First-principles data

Formula, Space group, Functional, Result
Cu₆ZnO₈, Fm3̄m, DFT (r2SCAN), cell volume per atom 12 Å³/atom
In3SbSe6, C2/m, r2SCAN+rVV10, bulk modulus B_0 42 GPa